Simulation summary

| formula | space group | system | functional | remark | result |
|---|---|---|---|---|---|
| single P-for-Si substitution in the terminating Co/Si plane of CoSi₂(110) | - | - | BEEF-vdW on rescaled rev-vdW-DF2 geometries | the same calculation in rev-vdW-DF2 missed its lab check on pure metals | substitution energy E_sub with PH₃ gas minus 3/2 H₂ as the P reservoir and solid Si as the Si reservoir -0.57 eV; E_seg (vs. equivalent site 3.8 Å deep, negative when this site is preferred) -0.53 eV |
| gas-phase dissociation InBr3(py) → InBr3 + pyridine | - | py: pyridine | ωB97M-V//ωB97X-D3(BJ) | not checked against measurements | BDE at 0 K 1.33 eV |
| gaseous ZnCl(NSi2H6) | - | name: chloro(disilylamido)zinc | CCSD(T)//ωB97X-D3(BJ) | not checked against measurements | vertical ionisation energy (VIE) 9.81 eV; IE_ad 9.28 eV; electron affinity E(optimized neutral) − E(optimized anion) 0.96 eV; vertical detachment energy (VDE) of the anion 2.45 eV |
| titanium carbide TiC | Fm3̄m, No. 225 | vacancy-mediated migration of nickel, substitutional on the C site, paired with V_C | RPBE on r2SCAN geometries | the same calculation in r2SCAN missed its lab check | activation energy for diffusion with a frozen-in vacancy concentration 1.92 eV |
| the reaction Si2H6* + I* → SiH3SiH2* + HI* on Si-terminated HfSi(210) (axes b < c < a) | - | - | harmonic transition-state theory on r2SCAN+rVV10//rev-vdW-DF2 | the same calculation in rev-vdW-DF2 missed its lab check on barriers | lg(k_f/s⁻¹) at 200 °C, site-normalised, unit coverages -2.2; lg(k_f/s⁻¹) at 300 °C, site-normalised, unit coverages 0.7; lg(k_f/s⁻¹) at 400 °C, site-normalised, unit coverages 2.7; log10 of the reverse rate constant in s⁻¹ at 300 °C, per site at unit coverages 7.5 |
| amorphous form of Ga₂O₃ | - | O atom (neighbours Ga at 1.81 Å (which has 3 O), Ga at 1.89 Å (4 O), Ga at 1.97 Å (6 O); 2.83 Å from the defect) at an O vacancy (charge 0; the missing O was bonded to 3 Ga; nearest metals Ga at 1.3 Å, Ga at 1.8 Å, Ga at 1.9 Å, Ga at 3.2 Å and Ga at 3.4 Å), spectrum broadened by 1 eV, photon energies calibrated using the experimental ZnO peak | LAK with a full core hole on r2SCAN geometries | such values missed their lab check; a learned potential made the glass; includes a lasting rearrangement of the glass | O K-edge onset energy (σ = 0.25 Mb) 532.87 eV; normalized first moment of the O K-edge XAS spectrum over 528–548 eV 539.13 eV; E_peak (O K-edge XAS, peak 1 of 4) 534.6 eV; hν at the 2nd of 4 O K-edge absorption maxima 537.0 eV; energy of the 3rd of 4 peaks in the O K-edge XAS spectrum 541.3 eV; location of the 4th of 4 maxima in the O K-edge absorption cross-section 542.8 eV |
| platinum tin phosphide Pt₅SnP | P4/mmm, No. 123 | structure optimized with r2SCAN | PBEsol + Boltzmann transport with a constant mean free path | not checked against measurements; the lattice has imaginary phonons at 295 K in one or more functionals | transverse ordinary magnetoresistance Δρ/ρ_0 (three-axis mean, B × mean free path = 100 T·nm) 0.66 %; transverse ordinary magnetoresistance Δρ/ρ_0 (three-axis mean, B × mean free path = 1000 T·nm) 27 %; relative resistivity change from orbital motion in a longitudinal magnetic field, averaged over three axes at Bℓ = 100 T nm 0.34 %; relative resistivity change from orbital motion in a longitudinal magnetic field, averaged over three axes at Bℓ = 1000 T nm 13 % |
| reaction Rh(acac)(CO)* → Rh(CO)* + acac* on Si-terminated MnP-type RhSi(011) (axes b < a < c) | - | acac: acetylacetonate | rev-vdW-DF2 | this method puts whole depositions too far uphill | energy of reaction with all species adsorbed separately -0.09 eV |
| a-Ga-Zn-O (cation ratio Ga:Zn = 1:1) | - | O atom (bonded to 1 Ga and 3 Zn; 3.18 Å from the defect) at an O vacancy holding two H (charge +2; as one H on metal and a hydroxyl; the missing O was bonded to 2 Ga and 1 Zn; nearest metals Ga at 1.7 Å, Ga at 2.1 Å, Zn at 2.2 Å, Zn at 3.3 Å and Zn at 3.5 Å) | LAK on r2SCAN geometries | such values missed their lab check; a learned potential made the glass | ¹⁷O NMR quadrupolar coupling parameter C_Q 3.10 MHz |
| TiO₂ (anatase, 8 f.u.) with Y on 2 of the Ti sites and 2 H in interstitial positions | - | most stable arrangement identified, P1 cell fully relaxed at 0 GPa | DD-PBE0 on r2SCAN+rVV10 geometries | not checked against measurements; the anatase cell is partly reconstructed | calculated electronic band gap 4.27 eV |
| Si dangling bond (back-bonded to two Ge and one Si) near the HfO₂/SiO₂/Si₀.₇₅Ge₀.₂₅(001) interface with Si₀.₇₅Ge₀.₂₅ strained to Si | - | 0.6 Å into the Si0.75Ge0.25 from interface 4, the lower (001) face of Si0.75Ge0.25 against SiO2, total charge +1, reaction: Si-H + H in a bond of the channel → bare Si + H2 | DFT-HSE06 | one path at one site in one model; an end point may not be fully relaxed; this method missed its lab check | initial-state energy relative to an isolated neutral dangling bond, gas-phase H₂ and a hole at the valence-band maximum of Si₀.₇₅Ge₀.₂₅ -0.04 eV; saddle-point energy referenced to the lone neutral dangling bond, a free H₂ molecule and a hole at the Si₀.₇₅Ge₀.₂₅ VBM 0.74 eV |
| adsorbed CH₃C(C)CH on Ir(111) | - | - | optB88-vdW//rev-vdW-DF2 | the same calculation in rev-vdW-DF2 missed its lab check | reaction energy of formation from gaseous CH₄ and gaseous H₂ 3.36 eV |
| film of HfO₂ on SiO₂-covered Si(001) | - | Si atom (bonded to 1 O at 1.64 Å and 2 Si at 2.33 to 2.34 Å; 0.0 Å from the defect's centre; 0.5 Å into the Si from the Si/SiO2 interface at the channel's lower face) at a Si dangling bond (backed by two Si and one O) (charge 0; spin moment 1 μB; 0.5 Å into the Si from the Si/SiO2 interface at the channel's lower face) in a stack | DFT-HSE06 | one small model of the interface | ground-state IAO charge of Si 0.53 e |
| RuSi | Pm-3m | free-standing 0.82 nm thick (110) film, 4 atomic layers, 300 K, current along [1-10] | PBEsol + non-self-consistent spin-orbit coupling on rescaled r2SCAN geometries | not checked against measurements | width-normalized ballistic conductance 6.18 G₀/nm; area-normalized ballistic conductance 0.582 ×10¹⁵ S/m²; area-normalized ballistic conductance relative to bulk 1.35; CRTA conductivity divided by the bulk value at identical τ 0.812 |
| [VO(OH)(H₂O)₄]⁺ + H⁺ + e⁻ = [V(OH)₂(H₂O)₄]⁺ (aqueous) | - | - | LC-ωPBE-D3(BJ)/SMD//B3LYP-D4 with no outer waters | the same calculation in ωB97M-V/SMD missed its lab check; the method's mean absolute error on like measurements is 0.44 V | standard-state reduction potential referenced to SHE 0.59 V |
| t-phase HfO₂ (P42/nmc) with 6.25% Y (cation-site basis) and 1.56% compensating O vacancies (O-site basis) | - | film constrained in plane to the (111) net of the polar phase, biaxially strained by -3%, own lowest-energy orientation, alloy modeled by one Hf₃₀Y₂O₆₃ SQS | HSE06 on r2SCAN+rVV10 geometries | not checked against measurements; the tetragonal cell is distorted, and is tetragonal only on average | calculated electronic band gap (counting any defect levels) 5.44 eV |
| a-In-Zn-O (cation ratio In:Zn = 1:3) | - | Zn atom (bonded to 3 O; 2.12 Å from the defect) at an O vacancy (charge 0; the missing O was bonded to 2 In and 2 Zn; nearest metals In at 1.4 Å, Zn at 2.1 Å, In at 2.7 Å, Zn at 3.2 Å and Zn at 3.3 Å) | HSE06 on r2SCAN geometries | such values missed their lab check; a learned potential made the glass; includes a lasting rearrangement of the glass | ⁶⁷Zn NQCC (C_Q) -15.1 MHz |
| zircon-type HfSiO₄ | - | silicon antisite on the hafnium site, charge +2, spin 1, about C1 symmetry, nucleus: Si with 4 O at 1.60 to 1.72 Å, 1.72 Å from the atom with the most spin | DFT-HSE06 | a lower, rearranged state exists | Voronoi spin population of the atom -0.008 electrons; atomic s spin population ρ_s (PAW sphere) -0.004 electrons; p-orbital spin population in the atom's PAW sphere -0.009 electrons |
| Cu | Fm3̄m, No. 225 | Bᵢ migration, path: the lowest for long-range travel | RPBE | the same calculation in PBEsol missed its lab check | lowest principal value of the migration dipole tensor, P_saddle − ⟨P_ground⟩ with the ground state averaged over its orientations (positive when it dilates the lattice) -5.3 eV; second-largest eigenvalue of the migration dipole tensor P_sad − ⟨P_gs⟩, ground state averaged over its orientations, positive sign for dilation -1.4 eV; max. principal value of the migration dipole tensor, transition state minus orientational average of the ground state (> 0 for expansion) 11.1 eV |
| organosilicate glass (SiCOH) with CH2 as a quarter of its bridges (modelled as Si32C16O48H32) | - | one Ar atom, at one cell's lowest site, centred 2.75 Å from the nearest atom of the undisturbed glass, closest contact Ar to H 2.85 Å | PBE0-D3(BJ) on r2SCAN+rVV10 geometries | not checked against measurements; the glass is a bond-switching model | solution energy (relative to the free gas, negative if bound) -0.22 eV |
| solid Ga(C7H9N)Cl3 (C7H9N has SMILES Cc1cncc(C)c1) | - | molecular solid, P1̄, 2 f.u. per primitive cell | rev-vdW-DF2 | this method missed its lab check on differences between like compounds; probably too high, as the crystal has no thermal expansion or disorder; a very soft mode may overstate the entropy and pressure | ΔS_sub(298 K, 1 bar) 227 J/(mol K) |
| amorphous InGaZnO₄ cooled from the melt at 3 K/ps | - | Ga atom (bonded to 4 O at 1.83 to 1.88 Å), defect-free, melt-quenched sample 2 | HSE06 on r2SCAN geometries | such values missed their lab check; a learned potential made the glass | ⁷¹Ga quadrupolar coupling constant C_Q 23.6 MHz |
| zirconium boride ZrB₂ | P6/mmm, No. 191 | vacancy-mediated migration of molybdenum, substitutional on the Zr site, paired with V_Zr | DFT-r2SCAN | - | Bader charge on Mo in the most stable configuration 0.91 e; μ(Mo) in the lowest-energy state 0.0 μ_B; ground-state relaxation volume -9.6 Å^3; nearest molybdenum-boron separation in the lowest-energy state 2.51 Å; nearest molybdenum-zirconium separation in the lowest-energy state 3.15 Å |
| one Pt atom adsorbed on 4% biaxially tensile-strained free-standing monolayer h-BN with a single B vacancy | - | - | RPBE on r2SCAN+rVV10 geometries | the same calculation in r2SCAN+rVV10 missed its lab check | maximum binding energy over all sites, relative to the free atom (positive = bound) 6.36 eV; ΔE_TS for atom permeation, referenced to the gas-phase atom -5.45 eV; energy of the most strongly bound site measured from the adatom state on the pristine sheet -5.06 eV; energy difference between the penetration transition state and an adatom on the pristine sheet, positive if the transition state is higher -4.15 eV |